{"compound": "low-density a-InGaZnO4 model with ρ = 5.24 g·cm⁻³", "system": "In atom (bonded to 4 O; to 6 O without the defect; 2.53 Å from the defect) at an O vacancy (charge +2; the missing O was bonded to 2 In and 2 Zn; nearest metals Zn at 2.3 Å, In at 2.5 Å, Zn at 3.1 Å, Ga at 3.3 Å and In at 3.3 Å)", "method": "r2SCAN meta-GGA", "remark": "not checked against measurements; a learned potential made the glass; without the cell's charged background, about 0.2 eV higher per unit of positive charge; with the core hole its sign may differ", "In 1s binding energy shift without final-state effects, relative to the In average in the defect-free film [eV]": 0.49, "change in the atom's initial-state In 1s binding energy on introducing the defect [eV]": 0.37}